Simulation summary

scandium-doped Hf₀.₇₅Zr₀.₂₅O₂ in the polar Pca2_1 phase, Sc on 12.5% of cation sites with compensating V_O on 3.12% of O sites, stress-free, one quasi-random Hf21Zr7Sc4O62 cell, uniform polarization reversal through the tetragonal structure | r2SCAN+rVV10 (remark: not checked against measurements) | switching barrier 27.6 meV per formula unit | energy of the reversed state relative to the start, with the dopants left in place 6.5 meV per formula unit | spontaneous polarization (half the charge switched along c) 42.3 μC/cm²